DFT results

triclinic Co4Si in P-1, no. 2
functional: r²SCAN
bulk modulus B: 214 GPa